hexagonal TiCu2Al (P63/mmc) / DFT (PBEsol) / E_form -0.28 eV per atom
monoclinic AlB5P5As (Pm) / DFT (r2SCAN) / E_form -0.27 eV per atom
tetragonal Ag3Al5 (P4mm) / hybrid DFT (HSE06) (remark: doubtful: it includes the strain energy of another functional's geometry) / E_form -0.02 eV per atom
trigonal LiCu3SSe (P3m1) / MS0 / E_form -0.30 eV per atom
rhombohedral Na2ScInBr6 (R3) / optPBE-vdW / E_form -1.74 eV per atom
AuLiCuPSe4 (I-4) / optB88-vdW / E_form -0.23 eV per atom
trigonal Co2Al3 (P-3m1) / r2SCAN+rVV10 / E_form -0.35 eV per atom
Lu2BiSbO8 (C2) / hybrid DFT (HSE06) / E_form -2.18 eV per atom
rhombohedral Mg3CdSe4 (R-3m) / BEEF-vdW / E_form -1.05 eV per atom
Pb5Hg2S6Se (Imm2) / hybrid DFT (HSE06) / E_form -0.32 eV per atom
cubic Pd2P (Fm-3m) / r2SCAN+rVV10 / E_form -0.43 eV per atom
tetragonal HfNbRuZn (I4/mmm) / MS-PBEl / E_form -0.27 eV per atom
rhombohedral MnVF6 (R-3) / r2SCAN+rVV10 (remark: doubtful: it includes the strain energy of another functional's geometry) / E_form -3.11 eV per atom
rhombohedral AcKSe2 (R-3m) / DFT (r2SCAN) / E_form -2.11 eV per atom
CaPtFeSi2 (I-4m2) / RPA@PBEsol (remark: doubtful: it includes the strain energy of another functional's geometry) / E_form -0.66 eV per atom
rhombohedral NbSi3C4 (R3m) / PET-OMAD-S (machine-learned potential) / E_form -0.07 eV per atom
ZrSe2Br2 (C2/m) / MS-PBEl (remark: doubtful: it includes the strain energy of another functional's geometry) / E_form -1.15 eV per atom
cubic ZnCd3Se4 (P-43m) / DFT (r2SCAN) / E_form -0.77 eV per atom
hexagonal Ca3CuAl3Ge2 (P-62m) / hybrid DFT (HSE06) (remark: doubtful: it includes the strain energy of another functional's geometry) / E_form -0.48 eV per atom
monoclinic Mg3Zn3S2Se4 (Cm) / DFT (r2SCAN) / E_form -1.19 eV per atom
triclinic Zn2CdAl2Se6 (P1) / DFT-LDA (remark: doubtful: it includes the strain energy of another functional's geometry) / E_form -0.69 eV per atom
trigonal Pb4CdSnTe6 (P-3m1) / DFT (PBEsol) / E_form -0.34 eV per atom
K2CuIrH6 (P-3m1) / vdW-DF-cx / E_form -0.35 eV per atom
SrCa2Te3 (P-3m1) / optB88-vdW / E_form -1.88 eV per atom